{"formula": "AlLi3SiO5", "sg": "Pna21", "xc": "DFT (r2SCAN)", "mean electron mass [m_e]": 0.55}
{"formula": "Tl2UGeTe4", "sg": "P2/m", "xc": "r2SCAN+rVV10", "mean electron mass [m_e]": 5.10}